With r²SCAN+rVV10, we obtain for ThCu2P2 (P-3m1, trigonal) a calculated band-gap energy of 0.19 eV.

With HSE06+D3, we obtain for (NF3)(CF4) (P21/c, monoclinic) a calculated band-gap energy of 9.40 eV.

With r²SCAN, we obtain for Np3O8 (Pm, monoclinic) a calculated band-gap energy of 0.75 eV.

Calculations on Ga4Al2P4S3 (Cmc21, orthorhombic) with r²SCANh yield a calculated band-gap energy of 3.06 eV.

Calculations on Na4ZnP2 (R-3m, rhombohedral) with G0W0 with spin-orbit coupling yield a calculated band-gap energy of 2.19 eV.

With r²SCAN, we obtain for MgCuSb (I-4c2, tetragonal) a calculated band-gap energy of 0.26 eV.

With HSE, we obtain for GaOCl (Pbca, orthorhombic) a calculated band-gap energy of 4.35 eV.

Calculations on NaGaBiSb3 (Pnma, orthorhombic) with HSE yield a calculated band-gap energy of 0.56 eV.

Calculations on CaGa2Al2As4 (P-3m1, trigonal) with HSE yield a calculated band-gap energy of 0.66 eV.

With HSE, we obtain for HgCl2 (Pnnm) a calculated band-gap energy of 3.95 eV. As measured, HgCl2 (Pnma) has a band gap of 4.4 eV.

With r²SCAN, we obtain for Sc2HfB4N (R-3m, rhombohedral) a calculated band-gap energy of 0.00 eV.

With DD-r²SCANH with spin-orbit coupling, we obtain for NbVO5 (P4, tetragonal) a calculated band-gap energy of 3.86 eV.

With evGW0, we obtain for LiZnInAsP (Pmm2, orthorhombic) a calculated band-gap energy of 1.28 eV.

With r²SCAN+rVV10, we obtain for Pt2Te3 (R-3m, rhombohedral) a calculated band-gap energy of 0.00 eV.

With HSE, we obtain for sanmartinite (ZnWO4) a calculated band-gap energy of 4.41 eV.

With HSE, we obtain for Ba2YBiO6 (C2/m, monoclinic) a calculated band-gap energy of 3.74 eV.

Calculations on Sn2Ta2O9 (C2/c, monoclinic) with HSE yield a calculated band-gap energy of 4.31 eV.

With HSE, we obtain for SrO2 (Cmce, orthorhombic) a calculated band-gap energy of 5.36 eV.

With HSE, we obtain for Cu3Al13O26H10 (R-3m) a calculated band-gap energy of 3.90 eV.

With HSE, we obtain for ZnO (Pnma, orthorhombic) a calculated band-gap energy of 2.61 eV. In experiments on ZnO (P63mc), the band gap is 3.4 eV (298 K).

Calculations on Mg2InSbTe2 (R3m, rhombohedral) with HSE yield a calculated band-gap energy of 1.34 eV.

Calculations on TiNb2Mo3Ga2 (C2, monoclinic) with r²SCAN yield a calculated band-gap energy of 0.00 eV.

With DD-r²SCANH with spin-orbit coupling, we obtain for K2MgSiTe4 (I-42m, tetragonal) a calculated band-gap energy of 2.32 eV.

Calculations on Mg2HgAs2 (Ibca, orthorhombic) with HSE yield a calculated band-gap energy of 0.65 eV.